Computed values

α-cristobalite SiO2(101) with 4.9 single silanols per nm², band of the Si-O stretch of OH bonded to Si (mixed with the bend of OH bonded to Si; motion of the slab's own bonds; 2 modes per cell) at the reacting site after the step O-Mo(NMe2)3* → O-MoH(NMe2)2* + MeN=CH2 (earlier: Mo(NMe2)4 binds at O-H and loses NMe2 as HNMe2), 1.6 nm² cell | rev-vdW-DF2 (remark: not checked against measurements; the product may have lower forms) | IR intensity per cell with the field normal to the surface 78 km/mol